r2SCAN+rVV10 gives Ag2As2Ba4SSe (P-3m1, trigonal) a density of 5.66 g/cm³, an energy above competing phases of 4 meV/atom and a cohesive energy of 4.25 eV/atom. DFT-r2SCAN predicts that the (11-20) surface of Ti10GaSb6 (P-31m) has a surface energy of 1.22 J/m2. DFT-r2SCAN gives a (20-1)-oriented B4IrW4 surface (C2/m, monoclinic) a surface energy of 3.00 J/m2. DFT-r2SCAN gives La6O12V (R-3, rhombohedral) a formation energy of -3.35 eV/atom. DFT-r2SCAN gives Bi8La10O27 (P1, triclinic) a shear modulus of 29 GPa and a Young's modulus of 75 GPa. DFT-HSE06 predicts that LiMgNiZn3 (R3m) has a volume of 15.1 Å³/atom. DFT-HSE06 predicts that AlBr6La (P-1, triclinic) has a theoretical band gap of 5.02 eV. r2SCAN+rVV10 gives GeIn4SeTe3 (Pa-3, cubic) a shear modulus of 19 GPa and a Young's modulus of 48 GPa. DFT-r2SCAN predicts that MoO6W (P-6, hexagonal) has a shear modulus of 30 GPa and a Young's modulus of 74 GPa. DFT-HSE06 predicts that AlGaLi2S4 (I-4, tetragonal) has a net magnetic moment of 0.00 μB/atom. the study of a defect (r2SCAN, against HSE06's band edges) gives B at the Si position in orthorhombic N2SiZn (Pna21, orthorhombic) a defect's formation energy in mid-gap, under the growth that favours it of 2.15 eV. r2SCAN+rVV10 predicts that Bi3In4Pb (I4/mcm, tetragonal) has a formation energy of 0.02 eV/atom. DFT-PBEsol predicts that CdLi6O24SbV5Zn5 (P1, triclinic) has a volume of 13.4 Å³/atom. r2SCAN+rVV10 predicts that Cl2CsTbTe (Pnma, orthorhombic) has a density-of-states mass of the electrons of 1.22 mₑ, a density-of-states mass of the holes of 2.48 mₑ, an electrons' least distance to the next band, among the states near their edge of 0.00 eV, an electron mass in the lightest direction of 0.33 mₑ, an electron mass in the heaviest direction of 5.80 mₑ and a distance from the electrons' edge to the other spin's of 0.00 eV. DFT-r2SCAN predicts that Ag4GdIr3O32S8 (C2/m, monoclinic) has a volume of 13.1 Å³/atom. r2SCAN+rVV10 gives BrGaI2V (Cmcm, orthorhombic) a volume of 33.3 Å³/atom. DFT-HSE06 predicts that Ba2Ca(O2)3 (C2/c) has a theoretical least direct gap of 3.92 eV and a theoretical band gap with spin-orbit coupling of 3.88 eV. DFT-r2SCAN predicts that GeO4Pb2 (P42/mbc, tetragonal) has a mean surface energy of the equilibrium shape of 0.35 J/m², a flatness of the equilibrium shape of 1, an elongation of the equilibrium shape of 1.18 and a formation energy of a 5 nm particle of -1.451 eV per atom. DFT-r2SCAN gives Ga2Hf6Ir (P-62m, hexagonal) a formation energy of -0.54 eV/atom. Measurements on InS (Pnnm) find a band gap of 2.07 eV (orthorhombic, 4.2 K). DD-RSH-CAM with spin-orbit coupling gives orthorhombic InS a theoretical band gap of 2.00 eV. DFT-r2SCAN predicts that TmZrGa4 (C2/m) has a density of 8.17 g/cm³, an energy above competing phases of 18 meV/atom and a states at Fermi level of 0.37 per eV per atom. r2SCAN+rVV10 predicts that Ca4(CN2)N2 (Pnma) has a bulk modulus of 70 GPa. DFT-r2SCAN gives AlBeO4V (P4122, tetragonal) a net magnetic moment of 0.00 μB/atom. DFT-r2SCAN gives CuRu15Ti16 (Fm-3m, cubic) a shear modulus of 109 GPa and a Young's modulus of 281 GPa. DFT-r2SCAN gives a (112)-oriented AlGa5Ta2 surface (P-4m2, tetragonal) (remark: on (112), next to Ta) a barrier to splitting adsorbed CH4 in r2SCAN of 0.73 eV, a barrier to splitting gaseous CH4 in r2SCAN of 0.58 eV and a transition-state energy for splitting CH4 in r2SCAN of 0.58 eV. DFT-HSE06 predicts that I10Lu6Pt (P-1, triclinic) has a theoretical least direct gap of 1.53 eV and a theoretical band gap with spin-orbit coupling of 1.41 eV. DFT-HSE06 predicts that As2Ba2O7 (P-1, triclinic) has a complexity factor of the electrons in HSE06 of 1, an electron mass in HSE06, in the lightest direction of 0.45 mₑ, an electron mass in HSE06, in the heaviest direction of 0.53 mₑ, a least vertical distance from the electrons' band to the next, near its edge, in HSE06 of 0.80 eV, an assured complexity factor of the electrons in HSE06 of 1 and an assured density-of-states mass of the electrons in HSE06 of 0.48 mₑ. DFT-r2SCAN gives half-Heusler TaFeSb (F-43m) a density of 11.52 g/cm³, an energy above competing phases of -55 meV/atom and a cohesive energy of 5.24 eV/atom. r2SCAN+rVV10 predicts that a (310)-oriented Hf2LiS4 surface (Fd-3m, cubic) has a surface energy of 0.88 J/m2. Measurements on BrLi (Fm-3m) find a formation enthalpy of -350.91 kJ/mol. r2SCAN+rVV10 gives wurtzite BrLi a formation energy of -1.72 eV/atom. DFT-r2SCAN predicts that BeS2Sr (I-42d, tetragonal) has a density of 3.30 g/cm³, an energy above competing phases of 166 meV/atom and a cohesive energy of 4.55 eV/atom. HSE06 (on a learned potential's structures, which DFT didn't relax again where its forces were small, with any size correction from that potential's own relaxations, and in HSE06's lattice) gives La3O6Sc (R-3, rhombohedral) (remark: here with no correction for the supercell's size) a migration barrier for O by vacancies along the easiest path, by HSE06 of 0.70 eV.